First-principles data

Within rev-vdW-DF2, the reaction Sc(cyclo[C(CH2)CHCHCHCH])(MeCp)* → Sc(MeCp)* + cyclo[C(CH2)CHCHCHCH]* on Al/Sc-terminated Al3Sc(111) (remark: DFT didn't follow the whole path) is found to have a stretched Sc-C bond length in the TS geometry (bond breaking) of 4.39 Å, a ν‡ (magnitude of the imaginary frequency, fixed slab) of 54 cm⁻¹, a total net Bader charge of the adsorbed species in the TS geometry of -0.58 e and a ZPE difference between transition state and initial state of -0.02 eV.